Computed values

With DFT-r2SCAN, we obtain for a neutral C vacancy in Nb2VC2 (R-3m) a change of the net moment by a vacancy of 0.00 μB.
Calculations on PrRhI (P4/nmm, #129) with r²SCAN+D4 yield an exfoliation energy of 13.8 meV/Å² and an exfoliation energy without the dispersion term of 3.83 meV/Å².
With DFT-r2SCAN, we obtain for the (100) surface of KCdGe (P21/c) a work function of 2.34 eV.
Calculations on Hf3ZrO8 (P-1) with DFT-r2SCAN yield a density of 9.00 g/cm³, an energy above competing phases of 0 meV/atom and a cohesive energy of 7.75 eV/atom.
With DFT-r2SCAN, we obtain for W2Al3Ge (C2) a density of 9.61 g/cm³, an energy above competing phases of 57 meV/atom, a cohesive energy of 5.18 eV/atom and a states at Fermi level of 0.34 per eV per atom.
Calculations on CuBeGaSe3 (Cm, #8) with HSE06+D3 yield a formation energy of -0.68 eV/atom.
With DFT-r2SCAN, we obtain for Ag8PdGa7O16 (C2/m, #12) a largest atomic moment of 0.50 μB, a magnetisation of 0.00 T and a lead of parallel spins over the best other order of -16 meV per magnetic atom.
With DFT-HSE06, we obtain for ordered Ba0.5Ca0.5ZrO3 (I4mm, #107) a calculated least direct gap of 4.87 eV.
Calculations on Cu2Nb8O21 (C2/m) with DFT-HSE06 yield a formation energy of -2.50 eV/atom.
Calculations on Pd8Sn2As (P4/mmm) with DFT (LDA) yield a shear modulus of 58 GPa and a Young's modulus of 158 GPa.
With r²SCAN+rVV10, we obtain for ordered KBr0.8Cl0.2 (R-3m, #166) a density of 2.69 g/cm³, an energy above competing phases of 2 meV/atom and a cohesive energy of 3.22 eV/atom.
Calculations on Gd2Te5 (Cmcm, #63) with vdW-DF-cx (remark: the magnetic order is undecided) yield a magnetic moment of 0.00 μB/atom.
With r²SCAN+U, we obtain for a neutral v_Mn center in MgMnTi(PO4)3 (Cc, #9) (Mn-rich chemical potentials) a formation energy of 8.39 eV.
Calculations on ScIn(BO3)2 (R-3) (gap: HSE06, wavelength: 589, thickness: 500) with r²SCAN with independent particles and HSE06's gap, at long wavelengths yield a long-wave refractive index by independent particles of 1.82 and a long-wave birefringence by independent particles of 0.070.
Calculations on BaTe2 (I4/mcm, #140) (start: r²SCAN, carriers: electrons) with G₀W₀@r²SCAN, with spin-orbit coupling where it matters, averaged at 300 K, over all directions yield a mean electron mass by G0W0 of 0.49 mₑ.
With r²SCAN+rVV10, we obtain for interstitial B in Ag2BeSnTe4 (I-42m) a volume that one added B atom takes up of -1.6 Å³ and a change of the cell's net moment with one B atom added of 0.00 μB.
Calculations on a HgAs2O6(10-12) slab (P-31m, #162) with band alignment in G0W0 (on r²SCAN's bands) yield an ionisation energy by G0W0 of 8.97 eV and an electron affinity by G0W0 at the most stable face of 5.85 eV.
With r²SCAN+rVV10, we obtain for a (015)-oriented surface of SrLaO2(O2) (Amm2, #38) (remark: may be polar) a surface energy of 0.65 J/m2.
Calculations on AlGe (Pbca, #61) with DFT-r2SCAN yield a magnetic moment of 0.00 μB/atom.
Calculations on a neutral Si vacancy in Ti2SiC (P63/mmc) (Si-rich) with DFT-r2SCAN yield a formation energy of 2.18 eV.
Calculations on LaSiO3F (P-62c, #190) with DFT-r2SCAN yield a shear modulus of 47 GPa and a Young's modulus of 124 GPa.
With DFT-r2SCAN, we obtain for a Tb3InS(201) slab (Pnma, #62) (remark: on the In side of (201), next to Tb) a barrier to splitting adsorbed NH3 in r2SCAN of 0.63 eV, a transition-state energy for splitting NH3 in r2SCAN of -0.554 eV and an energy of NH3's fragments side by side in r2SCAN of -2.48 eV.
Calculations on Tl2MnCl4 (I4/mmm, #139) with r²SCAN+rVV10 yield a volume of 27.4 Å³/atom.
With DFT-r2SCAN, we obtain for an Y3BiS6(30-1) slab (P21/m, #11) a surface energy of 0.54 J/m2.